Calculated properties

[ωB97X-D3(BJ)] gaseous GaCl(OH)⁻, singlet, anion of: chloro(hydroxo)gallium: R_Ga–Cl = 2.447 angstrom, R_Ga–O = 1.880 angstrom, Cl–Ga–O angle = 93 °
[ωB97X-D3(BJ)] gaseous GaCl(NMe3)⁺, doublet, cation of: chloro(trimethylamine)gallium: R_Ga–Cl = 2.115 angstrom, R_Ga–N = 2.056 angstrom, Cl–Ga–N angle = 109 °